DFT results

beta-silicon nitride, P incorporated on the Si sublattice neighboring P incorporated on the Si sublattice, charge 0, atom: P with 4 N at 1.54 to 1.70 Å, part of the defect by HSE06 ΔSCF on r²SCAN geometries (remark: such values missed their lab check, which had only other elements) -> P 2p XPS chemical shift vs. P on the Si site (q = +1) -1.50 eV
α-alumina, P incorporated on the O sublattice, charge +1, atom: P with 1 O at 1.84 Å and 4 Al at 2.13 to 2.34 Å, part of the defect by r²SCAN ΔSCF (remark: such values missed their lab check, which had only other elements) -> P 2p XPS chemical shift vs. P on the Al site (q = +2) -6.91 eV, initial-state contribution to the P 2p core-level shift relative to substitutional P on the Al site in charge state +2 -6.87 eV, final-state component of the P 2p CLS (vs. P_Al with q = +2) -0.04 eV
wurtzite GaN [P63mc], P on N's site next to interstitial F, charge -1, atom: P with 4 Ga at 2.15 to 2.25 Å and 1 F at 2.37 Å, part of the defect by r²SCAN ΔSCF (remark: such values missed their lab check, which had only other elements) -> P 2p XPS chemical shift vs. P on the Ga site (q = +2) -6.74 eV, initial-state contribution to the P 2p core-level shift relative to substitutional P on the Ga site in charge state +2 -6.25 eV, final-state component of the P 2p CLS (vs. P_Ga with q = +2) -0.49 eV
4H-SiC [P63mc], B on Si's site next to P on Si's site, 4H polytype, charge 0, on the Si site with 4 C at 1.89 to 1.90 Å and the Si site with 4 C at 1.88 to 1.89 Å, atom: P with 4 C at 1.82 to 1.84 Å, part of the defect by r²SCAN ΔSCF (remark: such values missed their lab check, which had only other elements) -> P 2p XPS chemical shift vs. P on the Si site (q = +1) -0.53 eV, initial-state contribution to the P 2p core-level shift relative to substitutional P on the Si site in charge state +1 -0.52 eV, final-state component of the P 2p CLS (vs. P_Si with q = +1) -0.01 eV
indium phosphide (InP), missing P atom, charge +3, atom: P with 4 In at 2.49 to 2.61 Å, 4.2 Å from the defect by PBEsol ΔSCF on r²SCAN geometries (remark: such values missed their lab check, which had only other elements; one k-point can split like atoms by about 0.3 eV) -> P 2p BE shift vs. pristine crystal 0.76 eV